Relaxed structures from a DFT study of Cd on Al's site in GaAlSb2 (P-4m2)

They can include metastable forms and reference structures, such as a clean host or a free molecule. Learned potentials proposed many of the starting structures, and made any amorphous part.

A periodic cell (Al11CdGa12Sb24, charge -1), relaxed in r2SCAN+rVV10 with forces of up to 0.12 eV/Å left:
48
Lattice="-4.3383 -8.6766 -6.1288 4.3383 -8.6766 6.1288 -8.6766 4.3383 6.1288" pbc="T T T"
Al -6.512 -6.517 -3.106
Al -2.159 -10.839 -3.032
Sb -2.188 -13.023 -1.55
Sb -6.495 -8.661 -1.52
Sb -2.169 -8.731 -1.471
Sb -6.479 -4.362 -1.549
Sb -2.156 -4.292 -1.475
Ga -0.034 -13.037 -0.013
Ga -8.678 -8.657 -0.006
Ga -4.325 -8.703 0.025
Ga -0.014 -8.706 0.019
Ga -8.637 -4.327 -0.013
Ga -4.321 -4.304 0.009
Ga -0.011 -4.292 0.029
Sb -0.048 -15.196 1.469
Sb 0.004 -10.877 1.527
Sb -8.672 -6.494 1.53
Sb -4.336 -6.499 1.513
Sb 0.014 -6.501 1.499
Sb -8.609 -2.164 1.474
Sb 0.025 -2.13 1.544
Sb -4.36 -10.867 1.551
Sb -4.321 -2.15 1.55
Al -2.153 -6.493 3.04
Al -6.523 -10.86 3.092
Al -2.167 -10.855 3.066
Al 2.153 -10.861 3.09
Al -6.499 -6.51 3.07
Cd -10.841 -2.177 3.061
Al -6.5 -2.155 3.06
Al -2.145 -2.153 3.077
Sb -6.513 -13.028 4.625
Sb -6.512 -8.678 4.613
Sb -2.155 -8.66 4.571
Sb 2.146 -8.676 4.57
Sb -6.523 -4.333 4.601
Sb -2.177 -4.337 4.599
Sb -6.526 0.008 4.612
Ga -4.31 -8.684 6.112
Ga -0.003 -8.675 6.128
Ga 4.298 -8.666 6.109
Ga -4.351 -4.344 6.131
Ga -0.007 -4.339 6.128
Sb -4.335 -2.161 7.643
Sb -4.361 -6.518 7.652
Sb -0.034 -6.508 7.653
Al -2.197 -6.504 9.199
Al -6.512 -2.169 9.181

A periodic cell (Al23CdGa24Sb48, charge -1), relaxed in r2SCAN+rVV10:
96
Lattice="8.6766 0 -12.2576 4.3383 13.0149 -6.1288 8.6766 4.3383 12.2576" pbc="T T T"
Al 10.863 10.848 -15.319
Sb 10.847 8.676 -13.778
Sb 10.86 13.022 -13.784
Sb 15.183 12.948 -13.732
Ga 8.689 13.013 -12.263
Ga 8.677 8.666 -12.248
Ga 13.015 8.662 -12.245
Ga 13.028 12.985 -12.244
Sb 8.607 2.168 -10.789
Sb 17.342 15.179 -10.759
Sb 8.684 6.496 -10.729
Sb 13.001 6.492 -10.728
Sb 8.675 10.843 -10.733
Sb 13.01 10.824 -10.717
Cd 10.845 2.167 -9.196
Al 6.516 6.504 -9.187
Al 10.842 6.522 -9.162
Al 10.848 10.848 -9.189
Al 15.184 10.841 -9.181
Al 6.505 10.855 -9.186
Sb 6.52 4.326 -7.656
Sb 10.862 13.02 -7.674
Sb 15.191 13.021 -7.652
Sb 10.849 4.404 -7.604
Sb 6.51 8.679 -7.65
Sb 10.842 8.699 -7.642
Sb 15.182 8.671 -7.643
Sb 6.506 13.018 -7.637
Ga 4.354 4.335 -6.13
Ga 8.693 4.371 -6.12
Ga 12.999 4.372 -6.11
Ga 4.342 8.683 -6.119
Ga 8.678 8.691 -6.115
Ga 13.012 8.684 -6.118
Ga 8.704 13.033 -6.14
Ga 13.019 13.024 -6.136
Ga 17.361 13.014 -6.129
Sb 4.343 2.166 -4.606
Sb 8.687 2.172 -4.626
Sb 4.338 6.506 -4.602
Sb 8.67 6.529 -4.587
Sb 13.025 6.529 -4.578
Sb 17.353 10.85 -4.6
Sb 4.354 10.855 -4.603
Sb 8.668 10.864 -4.603
Sb 13.003 10.861 -4.607
Sb 13.046 15.185 -4.602
Sb 17.37 15.182 -4.603
Al 2.175 2.167 -3.057
Al 6.525 2.171 -3.08
Al 10.848 2.171 -3.074
Al 2.17 6.499 -3.055
Al 6.51 6.507 -3.057
Al 10.844 6.518 -3.055
Al 15.19 6.521 -3.05
Al 10.836 10.86 -3.06
Al 15.171 10.862 -3.076
Al 15.207 15.189 -3.061
Al 6.511 10.832 -3.033
Sb 2.168 4.333 -1.511
Sb 6.527 4.337 -1.541
Sb 10.847 4.338 -1.527
Sb 15.165 4.325 -1.55
Sb 6.504 8.656 -1.511
Sb 10.838 8.688 -1.518
Sb 15.166 8.702 -1.537
Sb 10.836 13.028 -1.52
Sb 15.185 13.02 -1.52
Ga 4.366 4.327 -0.013
Ga 8.683 4.336 0.002
Ga 13.013 4.336 -0.003
Ga 17.32 4.346 -0.014
Ga 8.674 8.675 0.015
Ga 13.007 8.681 0.003
Ga 17.324 8.668 -0.012
Ga 8.662 12.982 0.009
Ga 13.008 13.012 -0.004
Sb 4.41 2.173 1.476
Sb 8.658 6.503 1.532
Sb 12.98 6.506 1.521
Sb 13.019 10.849 1.532
Sb 13.01 15.176 1.527
Sb 8.689 10.832 1.554
Al 6.525 2.175 3.044
Al 15.166 6.505 3.033
Al 10.822 15.174 3.044
Al 6.49 6.5 3.073
Al 10.823 6.504 3.067
Al 10.857 10.83 3.084
Sb 6.494 4.332 4.614
Sb 10.844 4.34 4.615
Sb 10.85 8.664 4.623
Sb 10.853 13.014 4.604
Ga 8.667 4.333 6.133
Ga 8.675 8.674 6.141
Sb 8.68 6.503 7.66

A periodic cell (Al11CdGa12Sb24, charge -1), relaxed in HSE06:
48
Lattice="-4.3383 -8.6766 -6.1288 4.3383 -8.6766 6.1288 -8.6766 4.3383 6.1288" pbc="T T T"
Al -6.517 -6.516 -3.101
Al -2.158 -10.843 -3.034
Sb -2.192 -13.024 -1.553
Sb -6.481 -4.359 -1.551
Sb -6.499 -8.663 -1.522
Sb -2.169 -8.75 -1.462
Sb -2.159 -4.267 -1.465
Ga -0.036 -13.032 -0.017
Ga -8.678 -8.661 -0.001
Ga -4.33 -8.702 0.027
Ga -0.01 -8.709 0.022
Ga -8.639 -4.329 -0.016
Ga -4.325 -4.307 0.017
Ga -0.006 -4.292 0.028
Sb -0.072 -15.195 1.46
Sb 0.007 -10.878 1.534
Sb -8.672 -6.497 1.531
Sb -4.335 -6.502 1.522
Sb 0.01 -6.501 1.504
Sb -8.589 -2.166 1.465
Sb 0.024 -2.135 1.549
Sb -4.356 -10.866 1.553
Sb -4.316 -2.148 1.551
Al -2.153 -6.493 3.045
Al -6.522 -10.857 3.086
Al -2.165 -10.856 3.065
Al 2.157 -10.852 3.089
Al -6.499 -6.508 3.069
Al 2.161 -6.508 3.054
Cd -10.841 -2.173 3.06
Al -6.493 -2.155 3.057
Al -2.146 -2.153 3.077
Sb -6.511 -13.024 4.614
Sb -6.513 -8.677 4.603
Sb -2.157 -8.662 4.566
Sb 2.148 -8.672 4.571
Sb -6.519 -4.331 4.596
Sb -2.177 -4.334 4.596
Sb -6.52 0.007 4.606
Ga -4.312 -8.683 6.11
Ga -0.006 -8.674 6.126
Ga 4.302 -8.672 6.11
Ga -4.352 -4.342 6.131
Ga -0.009 -4.342 6.132
Sb -4.339 -2.165 7.65
Sb -4.358 -6.516 7.652
Sb -0.033 -6.51 7.656
Al -2.195 -6.504 9.198

A periodic cell (Al11CdGa12Sb24, net moment 1 μB), relaxed in HSE06:
48
Lattice="-4.3383 -8.6766 -6.1288 4.3383 -8.6766 6.1288 -8.6766 4.3383 6.1288" pbc="T T T"
Al -6.526 -6.511 -3.102
Sb -2.192 -13.006 -1.541
Sb -6.503 -8.655 -1.513
Sb -6.487 -4.353 -1.544
Sb -2.172 -8.736 -1.43
Sb -2.163 -4.255 -1.429
Ga -0.031 -13.024 -0.026
Ga -8.679 -8.658 -0.001
Ga -4.344 -8.693 0.034
Ga 0.002 -8.694 0.026
Ga -8.642 -4.323 -0.019
Ga -4.342 -4.306 0.025
Ga 0.01 -4.291 0.029
Sb -0.076 -15.187 1.474
Sb 0 -10.876 1.537
Sb -8.666 -6.488 1.536
Sb -4.341 -6.498 1.54
Sb 0.01 -6.493 1.523
Sb -8.594 -2.158 1.48
Sb -4.354 -10.865 1.559
Sb -4.316 -2.138 1.56
Sb 0.016 -2.122 1.556
Al -2.158 -6.486 3.049
Al 2.162 -10.855 3.064
Al -6.522 -10.849 3.081
Al -2.167 -10.849 3.064
Al -10.831 -6.481 3.075
Al -6.504 -6.501 3.077
Cd -10.843 -2.159 3.053
Al -6.492 -2.15 3.058
Al -2.149 -2.148 3.082
Sb -6.507 -13.017 4.616
Sb -6.512 -8.676 4.61
Sb -2.158 -8.658 4.571
Sb 2.151 -8.674 4.584
Sb -6.518 -4.324 4.605
Sb -2.179 -4.33 4.603
Sb -6.515 0.015 4.612
Ga -4.312 -8.679 6.102
Ga -0.008 -8.672 6.12
Ga 4.312 -8.666 6.1
Ga -4.351 -4.334 6.128
Ga -0.012 -4.334 6.128
Sb -4.352 -6.513 7.652
Sb -0.034 -6.505 7.658
Sb -4.339 -2.16 7.656
Al -2.194 -6.499 9.193
Al -6.51 -2.159 9.18

A periodic cell (Al11CdGa12Sb24, charge -1), relaxed in DD-RSH-CAM:
48
Lattice="-4.3383 -8.6766 -6.1288 4.3383 -8.6766 6.1288 -8.6766 4.3383 6.1288" pbc="T T T"
Al -6.522 -6.518 -3.103
Al -2.156 -10.846 -3.034
Sb -2.194 -13.027 -1.56
Sb -6.48 -4.361 -1.559
Sb -2.169 -8.76 -1.46
Sb -6.499 -8.662 -1.527
Sb -2.159 -4.257 -1.463
Ga -0.038 -13.03 -0.02
Ga -8.678 -8.661 -0.001
Ga -4.333 -8.704 0.03
Ga -0.006 -8.711 0.025
Ga -8.637 -4.332 -0.019
Ga -4.328 -4.305 0.02
Ga -0.004 -4.289 0.031
Sb -0.082 -15.195 1.458
Sb 0.007 -10.879 1.541
Sb -8.672 -6.497 1.536
Sb -4.335 -6.502 1.528
Sb 0.01 -6.501 1.508
Sb -8.578 -2.165 1.463
Sb -4.358 -10.867 1.561
Sb -4.314 -2.147 1.559
Sb 0.026 -2.133 1.557
Al -2.152 -6.492 3.043
Al -6.523 -10.858 3.089
Al -2.166 -10.856 3.065
Al 2.157 -10.849 3.089
Al -6.5 -6.508 3.069
Cd -10.841 -2.173 3.059
Al -6.489 -2.154 3.058
Al -2.144 -2.152 3.079
Sb -6.511 -13.026 4.609
Sb -6.513 -8.676 4.598
Sb -2.155 -8.661 4.558
Sb 2.146 -8.67 4.563
Sb -6.519 -4.331 4.59
Sb -2.177 -4.335 4.59
Sb -6.52 0.007 4.601
Ga -4.309 -8.68 6.107
Ga -0.006 -8.674 6.126
Ga 4.299 -8.675 6.107
Ga -4.351 -4.342 6.13
Ga -0.009 -4.342 6.132
Sb -4.36 -6.516 7.658
Sb -0.037 -6.511 7.662
Sb -4.338 -2.165 7.655
Al -2.198 -6.505 9.198
Al -6.515 -2.169 9.18

A periodic cell (Al11CdGa12Sb24, net moment 1 μB), relaxed in DD-RSH-CAM:
48
Lattice="-4.3383 -8.6766 -6.1288 4.3383 -8.6766 6.1288 -8.6766 4.3383 6.1288" pbc="T T T"
Al -6.531 -6.513 -3.103
Sb -6.485 -4.354 -1.552
Sb -2.194 -13.008 -1.549
Sb -6.503 -8.654 -1.519
Sb -2.172 -8.747 -1.429
Sb -2.163 -4.244 -1.428
Ga -0.033 -13.023 -0.028
Ga -8.679 -8.658 -0.001
Ga -4.346 -8.695 0.037
Ga 0.005 -8.697 0.029
Ga -8.64 -4.325 -0.022
Ga -4.344 -4.304 0.028
Ga 0.012 -4.288 0.032
Sb -0.086 -15.188 1.474
Sb 0 -10.878 1.544
Sb -8.667 -6.488 1.542
Sb -4.342 -6.498 1.546
Sb 0.01 -6.493 1.528
Sb -8.583 -2.158 1.48
Sb -4.356 -10.867 1.567
Sb -4.313 -2.136 1.568
Sb 0.018 -2.12 1.564
Al -2.157 -6.484 3.047
Al 2.161 -10.852 3.065
Al -6.523 -10.849 3.084
Al -2.167 -10.849 3.064
Al -10.83 -6.484 3.076
Al -6.504 -6.501 3.077
Cd -10.843 -2.159 3.055
Al -6.487 -2.15 3.059
Al -2.147 -2.147 3.083
Sb -6.507 -13.018 4.611
Sb -6.511 -8.675 4.605
Sb -2.156 -8.657 4.563
Sb 2.149 -8.672 4.575
Sb -6.518 -4.323 4.599
Sb -2.179 -4.33 4.598
Sb -6.515 0.016 4.606
Ga -4.309 -8.676 6.1
Ga -0.008 -8.672 6.12
Ga 4.309 -8.668 6.097
Ga -4.351 -4.334 6.127
Ga -0.012 -4.335 6.127
Sb -4.354 -6.512 7.658
Sb -0.039 -6.506 7.663
Sb -4.338 -2.16 7.662
Al -2.196 -6.499 9.193
Al -6.51 -2.159 9.178
